Computed values

Ti2NF2Cl (Pmmm) | PBEsol | lattice parameter along the a axis 3.035 Å | b 3.897 Å | unit cell dimension c 6.715 Å | crystal density 3.831 g cm⁻³ | mean NN distance 2.068 Å
In3P2As (P3m1) | LDA | lattice parameter along the a axis 4.166 Å | unit cell dimension c 10.21 Å | crystal density 5.210 g cm⁻³ | mean NN distance 2.536 Å | distance from arsenic to the closest atom in its first coordination shell 2.577 Å | longest center-to-vertex distance in the As coordination polyhedron 2.602 Å
NiPtCo3Fe5 (Amm2), (001) plane strained biaxially by +2% | PBEsol | lattice parameter along the a axis 3.623 Å | b 3.696 Å | unit cell dimension c 17.02 Å | crystal density 10.34 g cm⁻³ | mean NN distance 2.455 Å | distance from iron to the closest atom in its first coordination shell 2.418 Å
Mg4NPCl2 (I-4m2) | PBEsol | lattice parameter along the a axis 4.918 Å | unit cell dimension c 11.22 Å | crystal density 2.607 g cm⁻³ | mean NN distance 2.333 Å
Ag4PdCuSn2 (Pm), +0.75% biaxial strain in the (001) plane | PBEsol | lattice parameter along the a axis 5.026 Å | b 4.685 Å | unit cell dimension c 5.806 Å | crystal density 10.19 g cm⁻³ | mean NN distance 2.816 Å | distance from tin to the closest atom in its first coordination shell 2.819 Å
Ti3ZrO8 (Pm), uniaxially strained by +2% along [100] | PBEsol | lattice parameter along the a axis 6.157 Å | b 3.814 Å | unit cell dimension c 9.007 Å | crystal density 2.848 g cm⁻³ | mean NN distance 1.859 Å | distance from zirconium to the closest atom in its first coordination shell 1.938 Å
Cr2FeKO8 (C2/m), (001) plane strained biaxially by -1% | PBE | lattice parameter along the a axis 8.855 Å | b 5.473 Å | unit cell dimension c 7.905 Å | crystal density 2.839 g cm⁻³ | mean NN distance 1.780 Å | distance from chromium to the closest atom in its first coordination shell 1.619 Å
Ir5B4 (P63/mmc) | PBEsol | lattice parameter along the a axis 3.509 Å | unit cell dimension c 18.60 Å | crystal density 16.82 g cm⁻³ | mean NN distance 2.137 Å | distance from boron to the closest atom in its first coordination shell 2.068 Å | longest center-to-vertex distance in the B coordination polyhedron 2.407 Å